First-principles data

We ran HSE on FrKMnF₅ in Pmmm and found that its formation enthalpy is -2.9 eV per atom. We ran PET-OMat-S (machine-learned potential) on Cd₄SSe₂Te in I-42m and found that its formation enthalpy is -0.6 eV per atom. We ran GGA-PBEsol on Sc₂NiAg in P4/mmm and found that its formation enthalpy is -0.4 eV per atom. We ran SevenNet-0 (machine-learned potential) on CsBe₄As₂P in C2/m and found that its formation enthalpy is -0.3 eV per atom. When WPd₇ in I4/mmm is calculated with MACE-MPA-0 (machine-learned potential), the formation enthalpy is -0.1 eV per atom. We ran r2SCAN+rVV10 on Co₂PdSe₄ in P1 (chemically ordered, P1) (remark: doubtful: it includes the strain energy of another functional's geometry) and found that its formation enthalpy is -0.3 eV per atom. We ran vdW-DF-C09 on TiRu₂Pt in P4/mmm (remark: doubtful: it includes the strain energy of another functional's geometry) and found that its formation enthalpy is -0.5 eV per atom. When MnCoPtNi in Pmmm is calculated with vdW-DF2 (remark: doubtful: it includes the strain energy of another functional's geometry), the formation enthalpy is 0.0 eV per atom. We ran BEEF-vdW on MgZn₆Se₅Te₂ in R3m (remark: doubtful: it includes the strain energy of another functional's geometry) and found that its formation enthalpy is -0.7 eV per atom. When Ru₂NiAl in P4/mmm is calculated with HSE (remark: doubtful: it includes the strain energy of another functional's geometry), the formation enthalpy is -0.3 eV per atom. When CrAl₂ in P6/mmm is calculated with RPA@PBEsol (remark: doubtful: it includes the strain energy of another functional's geometry), the formation enthalpy is 0.0 eV per atom. We ran MS1 on RuAgP in F-43m and found that its formation enthalpy is 0.2 eV per atom. When VNiSi in Pnma is calculated with SevenNet-l3i5 (machine-learned potential), the formation enthalpy is -0.6 eV per atom. We ran GGA-PBEsol on AuCu₂GaS₄ in Ama2 and found that its formation enthalpy is -0.3 eV per atom. We ran r2SCAN+SOC on Au₄SnGeSb₂ in Imma (Imma ordered phase, 46% dissimilar pairs) (remark: doubtful: it includes the strain energy of another functional's geometry) and found that its formation enthalpy is 0.0 eV per atom. When Li₂AlGaSSe₃ in P1 is calculated with MS2 (remark: doubtful: it includes the strain energy of another functional's geometry), the formation enthalpy is -1.1 eV per atom. When Ti₅Mo₄Ni in P4/mmm is calculated with GGA-PBEsol, the formation enthalpy is -0.1 eV per atom. We ran GGA-PBEsol on CsGa5S8 in C2/m and found that its formation enthalpy is -0.8 eV per atom. When Ga₂Ge₂Te₇ in C2/m is calculated with GGA-PBEsol, the formation enthalpy is 0.1 eV per atom. When RbKMgSnTe₄ in P422 is calculated with GGA-PBEsol, the formation enthalpy is -0.7 eV per atom. We ran SevenNet-l3i5 (machine-learned potential) on Sc₂Te in P6₃mc and found that its formation enthalpy is -0.6 eV per atom. When C₆H₁₀Cl₄N₄Sn in P-1 is calculated with MACE-MPA-0 (machine-learned potential) (remark: doubtful: it includes the strain energy of another functional's geometry), the formation enthalpy is -0.3 eV per atom. When C₃H₃ClN₂O₃ in P2₁/m is calculated with rVV10, the formation enthalpy is -0.2 eV per atom. We ran vdW-DF-C09 on Co₆NiTa₂Sn₂ in P3m1 (remark: doubtful: it includes the strain energy of another functional's geometry) and found that its formation enthalpy is 0.0 eV per atom. We ran SevenNet-l3i5 (machine-learned potential) on Mg₄Sn₃Se₅Te₂ in R3m and found that its formation enthalpy is -0.7 eV per atom. When WV₂S₂Se₄ in Cm is calculated with PET-OMAD-S (machine-learned potential) (remark: doubtful: it includes the strain energy of another functional's geometry), the formation enthalpy is -0.8 eV per atom. When PrAg3Sb2 in P-3m1 is calculated with SevenNet-0 (machine-learned potential), the formation enthalpy is -0.4 eV per atom. We ran MACE-MPA-0 (machine-learned potential) on TlAs₂ in P6/mmm and found that its formation enthalpy is 0.3 eV per atom. We ran rSCAN on Ta2Pt in I4/mcm (remark: doubtful: it includes the strain energy of another functional's geometry) and found that its formation enthalpy is -0.5 eV per atom. We ran PET-OMat-S (machine-learned potential) on HfZr₃Pb₂As₂ in P-3m1 (P-3m1 ordered phase, 17% dissimilar pairs) and found that its formation enthalpy is -0.6 eV per atom. We ran PET-OMat-S (machine-learned potential) on Sn₄Zr₄CN in C2/m and found that its formation enthalpy is 0.3 eV per atom. When HfPd₂Cu in P4/mmm is calculated with RPA@r2SCAN, the formation enthalpy is -0.6 eV per atom.